DFT results

O_As at an interfacial As dangling bond with three Ga back-bonds in HfO₂/GaAs(110), 1.1 Å into the GaAs from interface 2, lower (110) face of GaAs against HfO₂ by r2SCAN (remark: one site in one model; a metastable level in HSE06; the defect moves or rebonds away from this site; includes a wider rearrangement of the stack; the carrier is trapped on other atoms nearby; the same calculation in HSE06 missed its lab check) => transition level above valence band of GaAs (-1/-2) 0.08 eV